| compound | space group | case | method | main component Vzz of the vanadium EFG tensor [10²¹ V/m²] | EFG asymmetry parameter η at V | ⁵¹V quadrupolar coupling constant [MHz] | highest nuclear quadrupole resonance frequency of ⁵¹V [MHz] |
|---|---|---|---|---|---|---|---|
| V4WO13 | Pmm2 | element: V | r²SCAN | -1.44 | 0.44 | 1.82 | 0.38 |